| Crystal | System | Theory | Remark | Result |
|---|---|---|---|---|
| In-Ga-Zn oxide (amorphous, 5:1:6 metal atomic ratio) | Zn atom (bonded to 5 O at 1.98 to 2.25 Å), defect-free, quenched sample 1 | r²SCAN | such values missed their lab check; a learned potential made the glass; the sign means little, as η is near 1 | ⁶⁷Zn NQCC (C_Q) 13.0 MHz; asymmetry ηQ of the quadrupole coupling tensor 0.93 |
| In-Ga-Zn oxide (amorphous, 3:1:2 metal atomic ratio) | Zn atom (bonded to 4 O at 1.92 to 2.14 Å), defect-free, quenched sample 5 | HSE06 on r²SCAN geometries | such values missed their lab check; a learned potential made the glass | ⁶⁷Zn NQCC (C_Q) 27.6 MHz |
| In-Ga-Zn oxide (amorphous, 4:2:3 metal atomic ratio) | Zn atom (bonded to 4 O at 1.93 to 2.02 Å), defect-free, quenched sample 6 | r²SCAN with semicore states | such values missed their lab check; a learned potential made the glass; the sign means little, as η is near 1 | ⁶⁷Zn NQCC (C_Q) 14.2 MHz |
| In-Ga-Zn oxide (amorphous, 2:1:2 metal atomic ratio) | Zn atom (bonded to 4 O at 1.87 to 2.16 Å), defect-free, quenched sample 2 | r²SCAN | such values missed their lab check; a learned potential made the glass | ⁶⁷Zn NQCC (C_Q) 33.2 MHz; asymmetry ηQ of the quadrupole coupling tensor 0.27 |
| amorphous InGaZnO4 with a low mass density of 4.75 g cm⁻³ | Zn atom (bonded to 4 O at 1.85 to 2.05 Å), defect-free, quenched sample 6 | LAK on r²SCAN geometries | such values missed their lab check; a learned potential made the glass; the sign means little, as η is near 1 | ⁶⁷Zn NQCC (C_Q) -32.3 MHz |
| amorphous GaZnO_x (Ga/Zn = 1/2) | Zn atom (bonded to 5 O; to 4 O without the defect; 2.52 Å from the defect) at interstitial H (charge +1; as a hydroxyl; nearest metals Ga at 2.4 Å, Zn at 2.5 Å, Zn at 2.5 Å, Zn at 2.6 Å and Zn at 2.8 Å) | r²SCAN | such values missed their lab check; a learned potential made the glass; includes a lasting rearrangement of the glass | ⁶⁷Zn NQCC (C_Q) -16.5 MHz; asymmetry ηQ of the quadrupole coupling tensor 0.27 |
| amorphous In-Ga-Zn oxide (In:Ga:Zn = 1:1:2) | Zn atom (bonded to 4 O at 1.92 to 2.09 Å), defect-free, quenched sample 3 | LAK on r²SCAN geometries | such values missed their lab check; a learned potential made the glass | ⁶⁷Zn NQCC (C_Q) 28.6 MHz |
| amorphous InZnO_x (In/Zn = 1/1) | Zn atom (bonded to 4 O; to 5 O without the defect; 3.99 Å from the defect) at interstitial H (charge -1; as H on metal; nearest metals Zn at 1.6 Å, In at 1.9 Å, Zn at 2.4 Å, Zn at 2.7 Å and In at 2.8 Å) | r²SCAN | such values missed their lab check; a learned potential made the glass; usually not the lowest form at this charge; the sign means little, as η is near 1 | ⁶⁷Zn NQCC (C_Q) 18.2 MHz; asymmetry ηQ of the quadrupole coupling tensor 0.95 |
| amorphous In-Zn oxide (In:Zn = 1:5) | Zn atom (bonded to 5 O at 2.00 to 2.19 Å), defect-free, quenched sample 2 | HSE06 on r²SCAN geometries | such values missed their lab check; a learned potential made the glass | ⁶⁷Zn NQCC (C_Q) -9.3 MHz |
| In-Ga-Zn oxide (amorphous, 2:1:1 metal atomic ratio) | Zn atom (bonded to 3 O; to 4 O without the defect; 1.62 Å from the defect) at an O vacancy (charge 0; the missing O was bonded to 1 Ga and 2 Zn; nearest metals Ga at 1.6 Å, Zn at 1.6 Å, Zn at 2.8 Å, Zn at 3.0 Å and Zn at 3.3 Å) | HSE06 on r²SCAN geometries | such values missed their lab check; a learned potential made the glass | ⁶⁷Zn NQCC (C_Q) 17.2 MHz |
| amorphous In-Ga-Zn oxide (In:Ga:Zn = 1:3:6) | Zn atom (bonded to 4 O; 3.50 Å from the defect) at an O vacancy holding one H (charge -1; as H on metal; the missing O was bonded to 1 In, 1 Ga and 1 Zn; nearest metals Ga at 2.1 Å, Zn at 2.3 Å, Zn at 3.1 Å, In at 3.4 Å and Zn at 3.5 Å) | r²SCAN | such values missed their lab check; a learned potential made the glass; it may ionize in a larger cell; metals trap two of the electrons, and in HSE06 such forms are almost never as stable as charge +1 | ⁶⁷Zn NQCC (C_Q) 20.8 MHz; asymmetry ηQ of the quadrupole coupling tensor 0.60 |
| amorphous InZnO_x (In/Zn = 1/3) | Zn atom (bonded to 4 O at 1.93 to 1.97 Å), defect-free, quenched sample 1 | LAK on r²SCAN geometries | such values missed their lab check; a learned potential made the glass | ⁶⁷Zn NQCC (C_Q) -11.8 MHz |
| amorphous Ga-Zn oxide (Ga:Zn = 5:1) | Zn atom (bonded to 4 O at 1.92 to 2.08 Å) (the lower in coupling of 2 such), defect-free, quenched sample 2 | HSE06 on r²SCAN geometries | such values missed their lab check; a learned potential made the glass | ⁶⁷Zn NQCC (C_Q) -14.7 MHz |
| amorphous In-Ga-Zn oxide (In:Ga:Zn = 1:1:4) | Zn atom (bonded to 5 O; 3.75 Å from the defect) at interstitial H (charge -1; as a hydroxyl; nearest metals Zn at 2.4 Å, Zn at 2.5 Å, Ga at 2.5 Å, Ga at 2.8 Å and In at 3.2 Å) | r²SCAN | such values missed their lab check; a learned potential made the glass; it may ionize in a larger cell; metals trap two of the electrons, and in HSE06 such forms are almost never as stable as charge +1; includes a lasting rearrangement of the glass; the sign means little, as η is near 1 | ⁶⁷Zn NQCC (C_Q) -23.1 MHz; asymmetry ηQ of the quadrupole coupling tensor 0.99 |
| amorphous In-Ga-Zn oxide (In:Ga:Zn = 3:1:1) | Zn atom (bonded to 4 O at 1.92 to 2.21 Å), defect-free, quenched sample 2 | r²SCAN | such values missed their lab check; a learned potential made the glass | ⁶⁷Zn NQCC (C_Q) 24.5 MHz; asymmetry ηQ of the quadrupole coupling tensor 0.68 |
| In-Ga-Zn oxide (amorphous, 1:2:1 metal atomic ratio) | Zn atom (bonded to 4 O; 3.97 Å from the defect) at interstitial H (charge -1; as H on metal; nearest metals Zn at 1.7 Å, In at 2.0 Å, In at 2.6 Å, Zn at 3.0 Å and Ga at 3.1 Å) | LAK on r²SCAN geometries | such values missed their lab check; a learned potential made the glass; usually not the lowest form at this charge; the sign means little, as η is near 1 | ⁶⁷Zn NQCC (C_Q) 18.4 MHz |
| amorphous GaZnO_x (Ga/Zn = 1/5) | Zn atom (bonded to 4 O; 3.92 Å from the defect) at an O vacancy (charge +2; the missing O was bonded to 4 Zn; nearest metals Zn at 2.1 Å, Zn at 2.3 Å, Zn at 2.3 Å, Zn at 2.4 Å and Zn at 2.9 Å) | r²SCAN | such values missed their lab check; a learned potential made the glass; the sign means little, as η is near 1 | ⁶⁷Zn NQCC (C_Q) 15.0 MHz; asymmetry ηQ of the quadrupole coupling tensor 0.94 |
| amorphous In-Ga-Zn oxide (In:Ga:Zn = 2:1:3) | Zn atom (bonded to 4 O; 2.45 Å from the defect) at interstitial H (charge +1; as a hydroxyl; nearest metals Zn at 2.3 Å, In at 2.3 Å, Zn at 2.4 Å, Ga at 2.7 Å and Zn at 3.0 Å) | HSE06 on r²SCAN geometries | such values missed their lab check; a learned potential made the glass | ⁶⁷Zn NQCC (C_Q) 28.4 MHz |
| In-Ga-Zn oxide (amorphous, 2:2:1 metal atomic ratio) | Zn atom (bonded to 4 O; 3.14 Å from the defect) at interstitial H (charge +1; as a hydroxyl; nearest metals In at 2.6 Å, In at 2.8 Å, In at 2.9 Å, In at 3.0 Å and Ga at 3.1 Å) | LAK on r²SCAN geometries | such values missed their lab check; a learned potential made the glass | ⁶⁷Zn NQCC (C_Q) 25.7 MHz |